Within harmonic transition-state theory on RPBE//rev-vdW-DF2, the reaction NbBr* + H* → Nb* + HBr* on Si-terminated NbSi2(10-12) (remark: the surface itself rearranges; only an estimate, as no saddle converged) is found to have a log10 of the backward rate constant in site⁻¹ s⁻¹ at 300 °C and unit coverages of 13.1. An O atom (bonded to 3 Ga at 1.82 to 1.95 Å) (the lower in coupling of 2 such) in amorphous-phase Ga2O3 (defect-free quenched configuration #2) was studied in r2SCAN meta-GGA (remark: such values missed their lab check; a learned potential made the glass), where its ¹⁷O quadrupolar coupling constant C_Q equals 4.39 MHz and its electric-field-gradient (EFG) asymmetry η equals 0.70. a substitutional nitrogen impurity (N_O) in an amorphous oxide of In and Ga in the atomic ratio 1:2 (O site, original bond lengths 1.83 Å (Ga), 2.06 Å (In), 2.15 Å (In)) was studied in HISS (remark: a learned potential made the glass; not checked against measurements, and a related check on crystals missed; a single hole may be bound too weakly; one site in one model), where its (+/0) CTL below the CBM equals 0.98 eV, its (0/−) CTL below the CBM equals 1.78 eV, its (+/0) CTL above the VBM equals 2.89 eV and its (0/−) CTL above the VBM equals 2.09 eV. The C_Al–Ge_Al center in α-Al2O3 (q = +2, point group C3) was studied in PBEsol at r²SCAN's lattice, where its interatomic distance d_C–O from the defect C, averaged over 3 adjacent O atoms equals 1.303 Å. Within DD-PBE0 on HSE06 geometries, Ti_Si in β-N4Si3 (P6_3/m, No. 176) (charge -1, spin 1/2, about Cs symmetry, nucleus: Ti with 4 N at 1.93 to 1.99 Å, part of the defect and with the most spin) is found to have an atomic spin population (Voronoi partitioning) of 0.842 electrons. a single Co atom adsorbed on Cu(110) was studied in RPBE (remark: the same calculation in r2SCAN+rVV10 missed its lab check on metal adatoms), where its atomic adsorption energy with respect to the isolated atom (negative means binding) equals -2.979 eV. the gas-phase ligand exchange MoOCl4 + BH3 → MoH(O)Cl3 + BH2Cl was studied in PBE0-D3(BJ) on a saddle from the learned potential OrbMol-v2 (remark: not checked against measurements; DFT didn't confirm this saddle), where its TS electronic energy relative to the isolated reactants (singlet surface, step 2 of 2) equals -68.7 kJ/mol. the splitting of TiF(g) into atomic titanium and atomic fluorine was studied in r²SCAN-D4//ωB97X-D3(BJ) (remark: not checked against measurements; a ground state's spin is unsure), where its bond dissociation energy at 0 K equals 6.57 eV. Within r2SCAN meta-GGA, an interstitial O2 molecule in amorphous In-Ga-Zn oxide (In:Ga:Zn = 4:2:3) (at a site beside a void where it rests at charge -1 as a superoxide ion, with O bonded to Zn at 2.10 Å, Zn at 2.17 Å, and O bonded to Zn at 2.05 Å, Zn at 2.48 Å, Fermi level at the conduction band minimum, against O2 gas) (remark: a learned potential made the glass; not checked against measurements, and a related check on crystals missed; without dispersion; one site in one model; includes a lasting rearrangement of the glass) is found to have a formation energy of the defect in the -1 charge state of 0.42 eV. the gas-phase dissociation TaHCl3 → TaCl3 + H was studied in PBE0-D3(BJ)//ωB97X-D3(BJ) (remark: not checked against measurements; a ground state's spin is unsure), where its bond dissociation energy at 0 K equals 2.80 eV. H interstitial in amorphous In-W-O (In:W = 14:1) (defect charge state -1, H environment: 3 bonded In (1.85, 2.00, 2.44 Å), nearest O (2.29 Å)) was studied in r2SCAN meta-GGA (remark: a learned potential made the glass; this method's wavenumbers just missed their lab check), where its highest harmonic wavenumber of H equals 1525 1/cm and its Bader charge on H equals -0.48 e. EtSH adsorbed on bare Al(111) (coverage 0.91 per nm², intact) was studied in vdW-DF2 (remark: the same calculation in r2SCAN+rVV10 missed its lab check), where its E_slab+ads − E_slab − E_ads,free equals -0.36 eV. solid Sn(StBu)4 (molecular crystal, space group P-421c, 2 formula units per primitive cell) was studied in rev-vdW-DF2 (remark: this method missed its lab check on differences between like compounds), where its vibrational zero-point energy of the vapour relative to the solid equals -1.4 kJ/mol. Te_O in monoclinic O2Zr (O site in a shell of 4 Zr, mean radius 2.21 Å, charge states +5 and +4 with net moments of 1 μB and 0 μB respectively, the +4 state being metastable) was studied in r2SCAN meta-GGA (remark: it has rearranged away from the named sites; one charge is never the lowest (negative U); an unsure charge correction; such barriers missed their lab check, and real ones can be far lower), where its ΔEb for e⁻ capture (Marcus), initial charge state +5 equals 2.22 eV. In11La5Ni6 (Cmmm, No. 65) (r2SCAN-relaxed structure, c < a < b) was studied in HSE06 + Boltzmann transport with a constant mean free path (remark: the same calculation in r2SCAN missed its lab check; so anisotropic that a polycrystal's value can lie far from the mean), where its weak-field ordinary Hall coefficient at 295 K with the magnetic field along the a axis equals -4.57 ×10⁻¹⁰ m³/C, its low-field ordinary Hall constant at 295 K for a field applied along the b direction (positive if hole-like) equals 12.0 ×10⁻¹⁰ m³/C, its ordinary Hall coefficient R0 in the low-field limit (T = 295 K, H ∥ c, negative for electrons) equals -31.2 ×10⁻¹⁰ m³/C and its orientation-averaged normal Hall coefficient at 295 K (low field, negative for n-type conduction) equals -7.90 ×10⁻¹⁰ m³/C. the gas-phase reaction [InMe2(OiPr)]2 → 2 InMe2(OiPr) was studied in r²SCAN-D4//PBE0-D3(BJ) (remark: not checked against measurements), where its heat of dissociation at 298 K equals 210.9 kJ/mol. Si–O bond cleavage in SiF3-OSi(OH)2F (a cluster model of SiO2) by HF in aqueous solution (with 3 extra explicit water molecules and 1 M etchant, via an associative route) was studied in PBE0-D3(BJ)/SMD//B3LYP-D4 (remark: this method missed its lab check), where its free energy of the pre-reaction complex with respect to the isolated reactants at 25 °C equals 14.6 kJ/mol, its first transition-state free energy with respect to infinitely separated reactants (silicon–fluorine bond formation and hydrogen transfer, 25 °C) equals 21.4 kJ/mol, its Gibbs energy change from the separated reactants to the first intermediate (adduct) at 25 °C equals -6.7 kJ/mol, its Gibbs free energy of TS2 (Si–O bond formation with H transfer) relative to the separated reactants at 25 °C equals 18.8 kJ/mol, its Gibbs free energy change from the separated reactants to the second intermediate, an adduct, at 25 °C equals 12.1 kJ/mol and its G_rel of the 3rd intermediate (adduct, T = 25 °C, zero at isolated reactants) equals 6.3 kJ/mol. A Hf atom (bonded to O and 11 C) of gaseous methoxo(methyl)bis(methylcyclopentadienyl)hafnium (Hf(MeCp)2Me(OMe)) (isolated molecule) was studied in HSE06 ΔSCF on r²SCAN+rVV10 geometries (remark: its lab check passed, but lacked some of these elements; less sure for a transition metal in a compound), where its Hf 4f7/2 XPS peak shift in binding energy, referenced to Hf with 4 bonded Cl neighbours in HfCl4 vapour equals -3.58 eV. The V_Hf–V_O center in m-HfO2 (charge -1, spin 1/2, on the O site with 3 Hf at a mean 2.08 Å, about C1 symmetry, nucleus: Hf with 7 O at 2.05 to 2.23 Å, 2.19 Å from the atom with the most spin) was studied in DD-PBE0 on HSE06 geometries (remark: this charge is never the stable one; the isotropic part lacks core polarization), where its isotropic hyperfine coupling constant of ¹⁷⁷Hf equals -18.9 MHz and its ¹⁷⁷Hf anisotropic hyperfine parameter b (A∥ = a + 2b) equals -0.23 MHz. gas-phase OH⁺ formation via e⁻ + Al(OH)2 → Al(OH) + OH⁺ + 2e⁻ was studied in B2GP-PLYP-D3(BJ)//ωB97X-D3(BJ) (remark: not checked against measurements), where its thermochemical onset at 0 K equals 16.32 eV. Within ωB97M-V//ωB97X-D3(BJ), gaseous RuO2I2 (name: diiododioxoruthenium) (remark: not checked against measurements; the double hybrid and the other functionals disagree) is found to have a vertical ionization potential of 9.53 eV. Within HSE06 ΔSCF on r²SCAN geometries, an In atom (with a share of the trapped electrons; neighbours O at 2.13, 2.13 and 2.14 Å; nearest metal In at 2.76 Å; 3.46 Å from the defect) at interstitial H (charge -1; as a hydroxyl; nearest metals Zn at 2.4 Å, Zn at 2.4 Å, Ga at 3.1 Å, In at 3.4 Å and Ga at 3.4 Å) in amorphous In-Ga-Zn oxide (In:Ga:Zn = 1:1:4) (remark: not checked against measurements; a learned potential made the glass; metals trap two of the electrons, and in HSE06 such forms are almost never as stable as charge +1; without the cell's charged background, about 0.2 eV higher per unit of positive charge) is found to have an In 3d XPS binding energy shift vs. the mean over In atoms in the defect-free film of -0.27 eV. Within r²SCAN ΔSCF on r²SCAN+rVV10 geometries, a Si atom (in a molecule with no bond to the surface; bonded to 3 O and C) of intact adsorbed SiPh(OMe)3 on amorphous SiO2 with 4.1 OH per nm² (coverage 0.69 per nm²) (remark: its lab check passed, but had no case like this; one small patch, and a learned potential made the glass; the surface is metastable, as it has a lower form) is found to have a binding energy Eb of the silicon 2p3/2 level with respect to the vacuum level of the surface without adsorbates (calibrated to one measured line) of 107.52 eV, a XPS chemical shift of Si 2p3/2 from the substrate component of -1.34 eV, an initial-state term of ΔEB(Si 2p3/2) relative to the substrate line of -1.17 eV and a core-hole screening contribution to the Si 2p3/2 BE shift relative to the substrate signal of -0.17 eV. Within ωB97X-D3(BJ), an intermediate of the gas-phase ligand exchange Ni(acac)2 + BH3 → NiH(acac) + BH2OC(CH3)(CHC(CH3)(O)) (triplet, with both the old and the new bonds; acac: acetylacetonate) is found to have a boron–oxygen distance for the bond that the reaction forms of 1.57 Å and a MBO(B–O) for the bond formed during the reaction of 0.54.